| Crystal | Space group | System | Functional | Remark | Result |
|---|---|---|---|---|---|
| Co2Pt | I4/mmm | (110) surface, 3.7 Å film | PBEsol+SOC | - | net moment 1.42 μB/atom |
| MgNbCo₂ | Fm3̄m, #225 | (110) surface plane, film 4.2 angstroms in thickness | HSE06 hybrid DFT | - | net moment 0.31 μB/atom |
| VSe | Cmcm | - | HSE06 hybrid DFT | - | calculated widest gap near the Fermi level 2.462 eV; calculated gap between filled and empty levels 2.462 eV; largest spin moment on one atom 2.561 μB |
| SnGeSi₄ | P3m1, #156 | neutral antisite Si on the Sn sublattice (next to 3 Ge and 1 Si), 36-atom supercell | HSE06 hybrid DFT | - | density of states within about 0.4 eV of the Fermi level 0.016 states/eV per atom |
| Ga₃N₂P | P3m1, #156 | neutral Ga monovacancy (next to 3 N), 24-atom supercell | TM | - | density of states within about 0.4 eV of the Fermi level 0.295 states/eV per atom |
| In₃Ga₅N₈ | Pm, #6 | neutral N monovacancy (site 6 of 8), vs. pure elements, 32 atoms/cell | r2SCAN+D3(BJ) | - | defect formation energy 2.81 eV |
| HgZn₂Se₃ | Cc, #9 | (010) surface plane, film 18.5 angstroms in thickness | HSE03 | - | ionization energy 5.99 eV |
| SrPt₂ZnGe | - | (100) film, roughly 9 angstroms thick, using the ordered phase's crystallographic axes, outermost platinum atoms replaced by nickel | HSE06 hybrid DFT | doubtful | density of states within about 0.2 eV of the Fermi level 0.341 states/eV per atom |
| Y₂PdGa | P2₁/m, #11 | neutral Pd monovacancy, 32-atom supercell | r2SCAN meta-GGA | - | mean outward shift of the defect site's first shell of neighbours 0.028 Å; largest shift of a host atom 0.117 Å |
| TiMnIrSn | F4̄3m, #216 | (110) surface plane, film 6.5 angstroms in thickness | r2SCAN+rVV10 | doubtful | work function 4.42 eV |
| Ba2Pd4Zn3Ga | P-4m2 | neutral Ga-on-Zn antisite (4-fold site), 30-atom cell, from the pure elements | HSE06 hybrid DFT | doubtful: it includes the strain energy of another functional's geometry | defect formation energy -0.25 eV |
| YMnFeGe₂ | F222, #22 | - | DFT (PBEsol) | - | net moment 0.61 μB/atom |
| YRh₂NiSi₂ | Imma, #74 | neutral Y monovacancy, vs. pure elements, 36 atoms/cell | PET-OMAD-S (machine-learned potential) | - | defect formation energy 3.66 eV |
| CdIn₂GeN₄ | I4̄2m, #121 | neutral Ar at an interstitial site, 32-atom supercell | r2SCAN meta-GGA | - | largest shift of a host atom 1.196 Å |
| CoGaGe | - | (110) film, roughly 10 angstroms thick, using the ordered phase's crystallographic axes, outermost cobalt atoms replaced by nickel | HSE06 hybrid DFT | - | calculated band gap 0.00 eV |
| MgFe₂ | P6₃/mmc, #194 | (101̄0) surface plane, film 4.1 angstroms in thickness | r2SCAN+rVV10 | - | surface energy 1.61 J/m2 |